Simulation summary

(110)-oriented FeAlTiO$_{5}$ surface in Cmc2$_{1}$, on: anion by r2SCAN+U => CH$_{3}$ adsorption energy at an anion site 0.40 eV
(10-1)-oriented NiTeO$_{4}$ surface in P2$_{1}$/c, on: anion by r2SCAN+U => CH$_{3}$ adsorption energy at an anion site 0.04 eV